OH-terminated amorphous HfO2 (6.7 OH nm⁻²), tricarbonyl(cycloheptatriene)molybdenum adsorbed, in-plane cell area 1.19 nm² by transition-state theory on HSE06-D3(BJ)//r2SCAN+rVV10 (remark: not checked against measurements; one patch of a glass that a learned potential made) -> Arrhenius activation energy of molecular desorption at 250 °C 1.29 eV, log10 of the molecular desorption rate constant in s⁻¹ at 150 °C 3.0, log10 of the molecular desorption rate constant in s⁻¹ at 250 °C 6.0, log10 of the molecular desorption rate constant in s⁻¹ at 350 °C 8.0, log10 of the molecular desorption rate constant in s⁻¹ at 450 °C 9.4
hexagonal La2O3(0001) surface with a hydroxyl density of 10.0 OH/nm², reaction MoO2Cl2 → MoO2Cl* + Cl*, in-plane cell area 1.20 nm² by HSE06-D3(BJ)//r2SCAN+rVV10 (remark: r2SCAN+rVV10 missed its lab check on barriers; a higher saddle may lie on the way; an unconfirmed saddle; other bonds change too; the slab has a lower form; the surface has many forms, and lower ones may exist) -> transition-state energy relative to the separated reactants -3.23 eV
bare TiN(100), reaction [C2H6N]* + Ru(cymene)(chd) → [C2H6N]Ru(cymene)* + chd (Ru(cymene)(chd) = (1,3-cyclohexadiene)(p-cymene)ruthenium) at a full inhibitor layer of bis(dimethylamino)dimethylsilane (bound by SiMe2(NMe2)2 → SiC4H12N* + C2H6N*; 1.1 per nm²), less one molecule per cell,, 1.78 nm² cell, gas at 10 Pa by transition-state theory on rev-vdW-DF2//r2SCAN+rVV10 (remark: not checked against measurements; from a constrained structure, not a true saddle; its electronic state is in doubt; the final products' energy is unknown; with estimated vibrations) -> log10(r_net / s⁻¹) per site at 150 °C, competing reactions neglected -36.5, log10(r_net / s⁻¹) per site at 250 °C, competing reactions neglected -30.0, log10(r_net / s⁻¹) per site at 350 °C, competing reactions neglected -25.6
bare Pt(111), reaction C4H9S* + H2 → BuSH + H* at a full inhibitor layer of butanethiol (bound by BuSH → C4H9S* + ½ H2; 5.4 per nm²), 1.67 nm² cell by r2SCAN+rVV10 (remark: this method missed its lab check on layers' densities and losses; a lower path may exist; the reference surface relaxed to a lower form) -> surface reaction barrier starting from the adsorbed state 0.72 eV, transition-state energy relative to the separated reactants 0.70 eV, highest energy barrier from a minimum lying on the path itself 0.79 eV
clean (111) surface of copper, reaction Ru(tmm)(CO)3 → Ru(tmm)(CO)2* + CO* (Ru(tmm)(CO)3 = tricarbonyl(trimethylenemethane)ruthenium) at a full inhibitor layer of methanesulfonic acid (bound by MeSO3H → CH3SO3* + ½ H2; 5.4 per nm²), less one molecule per cell,, at a gas pressure of 10 Pa, in a 1.48 nm² simulation cell by transition-state theory on rev-vdW-DF2//r2SCAN+rVV10 (remark: not checked against measurements; from a constrained structure, not a true saddle; the inhibitors move aside, over an unknown barrier; the product can fall back, so it assumes a further step that takes 1 s; the reference layer relaxed to a lower form; with estimated vibrations) -> log10(r_net / s⁻¹) per site at 150 °C, competing reactions neglected -23.0
OH-terminated disordered RuO2 layer on Ru(0001) at 3.8 OH/nm², modelling native ruthenium oxide, reaction O-H* + Ru(EtCp)2 → O-Ru(EtCp)* + EtCpH (Ru(EtCp)2 = bis(ethylcyclopentadienyl)ruthenium) at a full inhibitor layer of bis(dimethylamino)dimethylsilane (bound by SiMe2(NMe2)2 + H* → SiC4H12N* + C2H7N; 1.9 per nm²), less one molecule per cell,, at a gas pressure of 10 Pa, in a 1.57 nm² simulation cell by transition-state theory on r2SCAN+rVV10 (remark: not checked against measurements; its electronic state is in doubt; one patch of a glass that a learned potential made; with estimated vibrations) -> log10(r_net / s⁻¹) per site at 150 °C, competing reactions neglected -8.9, log10(r_net / s⁻¹) per site at 250 °C, competing reactions neglected -7.5, log10(r_net / s⁻¹) per site at 350 °C, competing reactions neglected -6.6
clean (110) surface of tungsten, reaction [C4H9S]* + HfCp2Cl2 → Cl* + [C4H9S]Hf(C5H5)2Cl (HfCp2Cl2 = dichlorobis(cyclopentadienyl)hafnium) at a full inhibitor layer of butanethiol (bound by BuSH → C4H9S* + ½ H2; 6.1 per nm²), in-plane cell area 1.48 nm² by r2SCAN+rVV10 (remark: not checked against measurements; an inhibitor lifts off the surface, over an unknown barrier; from a constrained structure, not a true saddle) -> transition-state energy relative to the separated reactants 5.67 eV, surface reaction barrier starting from the adsorbed state 6.06 eV
clean (0001) surface of ruthenium, reaction Hf(NMe2)4 → Hf(NMe2)3* + NMe2* (Hf(NMe2)4 = tetrakis(dimethylamido)hafnium) at a full inhibitor layer of butylsilane (bound by SiH3(nBu) → SiC4H10* + H2; 6.3 per nm²), less one molecule per cell,, at a gas pressure of 10 Pa, in a 1.57 nm² simulation cell by transition-state theory on rev-vdW-DF2//r2SCAN+rVV10 (remark: not checked against measurements; a surface atom is drawn up, over an unknown barrier; from a constrained structure, not a true saddle; the reference layer relaxed to a lower form; with estimated vibrations) -> log10 of the surface reaction rate constant relative to the adsorbed state, k in s⁻¹, T = 250 °C -55.7